1. BaCa2P2(10-11) slab (P-3m1), 10.8 Å film: HISS CBM depth below vacuum 1.30 eV
2. La2InSi2 (P4/mbm), Bi substituting for Si, 1 in 12: N12 electronic DOS in a window of about ±0.4 eV centered on the Fermi energy 0.527 states/eV per atom